Simulation summary

| Compound | System | Theory | Number of gauche bonds in the tails [per cell] | Mean number of bonds to the surface [per molecule] | Mean bond length from the molecule's C to the surface's Ag [Å] |
|---|---|---|---|---|---|
| bare Ag(111) | ordered monolayer of the alkyne C10H18 (R-C≡CH → RCC* + ½ H2, R = octyl), 5.56 molecules per nm², 2 per cell | rev-vdW-DF2 | 0 | 3 | 2.28 |